Crystal; Space group; Case; Functional; Formation energy [eV]
cubic Ba6HfO8; No. 225; neutral Ba vacancy, 30-atom host supercell, chemical potentials taken from the elemental phases; DFT-PBEsol; 6.82